Calculations on ordered Sr0.5Ca2.5Sn5 in Amm2 with DFT-LDA (remark: doubtful: it includes the strain energy of another functional's geometry) yield an enthalpy of mixing ΔH_mix from the Cmcm end members Sr3Sn5 and Ca3Sn5 of 11.79 meV per atom.